Formula & Space group & Case & Functional & Remark & Result \\
\hline
palmierite-type O$_{8}$Sr$_{3}$V$_{2}$ & - & Ce$_{V}$ center, 1 in 4 & DD-r2SCANH & - & theoretical E$_{gap}$ (HOMO-LUMO) 0.000 eV \\
AsHf$_{2}$NiP(10$\bar{1}$0) slab & No. 194 & 6.5 Å film & MACE-MPA-0 (machine-learned potential) & - & surface energy 1.8 J/m2 \\
In3Ga2Te5 & C2/m & (100) surface, 10.9 Å film & r²SCAN & - & mean nearest-neighbour distance 2.909 Å; film thickness measured between the outermost atomic centers 10.77 Å; min. internuclear distance 2.733 Å \\
In2GaSb3 & Imm2 & (010) surface, 20.3 Å film & HSEsol & - & ionisation energy 4.9 eV \\
AgBSe2 & P1 & - & evGW@r2SCAN & - & theoretical largest gap near E$_{F}$ 1.959 eV; theoretical E$_{gap}$ (HOMO-LUMO) 1.959 eV \\
Ge$_{2}$Mn$_{2}$Zr & - & (100)-oriented slab, about 8 Å thick (on the ordered crystal's own axes) & PBEsol & - & N(E) within ~0.2 eV of E$_{F}$ 0.811 states/eV per atom; spin polarization near the Fermi level 1.03 %; largest local spin magnetic moment μ$_{spin}$ 2.866 μB \\
Cu2C3S3 & P-1 & B substituting for C (site 3 of 3), 1 in 12 & HSE06 & - & N(E) within ~0.4 eV of E$_{F}$ 0.162 states/eV per atom \\
CuLaO$_{8}$W$_{2}$ & No. 2 & N$_{O}$ center (site 7 of 8), 1 in 16 & PBEsol+DMFT & - & maximum dynamically screened moment of a d shell in the paramagnetic state 0.948 μB; largest instantaneous d-shell magnetic moment 0.997 μB \\
FeO$_{2}$Pt(11$\bar{2}$0) slab & No. 166 & 6.9 Å film & HSE06 & doubtful: it includes the strain energy of another functional's geometry & surface energy 1.2 J/m2 \\
BaSi2 & P4332 & Na substituting for Ba, 1 in 8 & PBEsol & - & lattice parameter along the a axis 6.628 Å; average of the 8 shortest interatomic distances from the doping site 3.313 Å; change in average atomic volume -1.586 % \\
Ti3NbPt12 & P4/mmm & - & r²SCAN & - & lattice parameter along the a axis 3.934 Å; lattice parameter c 15.75 Å \\
O$_{8}$SiSn$_{6}$ & No. 216 & Se$_{Sn}$ center, 16.7% Se & HSE06 & doubtful: the cell's symmetry or starting geometry may have kept it from a lower structure & theoretical largest gap near E$_{F}$ 1.630 eV; theoretical E$_{gap}$ (HOMO-LUMO) 1.630 eV \\